Calculated properties

## Ba/In2AsP(001) metal-semiconductor junction
r²SCAN with HSE06 band edges results
remark: this method failed a lab check: a barrier's change between two contacts on one III–V crystal; this method failed a lab check: a barrier's change between two nitrides or other such compounds on Si or Ge
electron barrier height: -0.261 eV
hole barrier height: 1.01 eV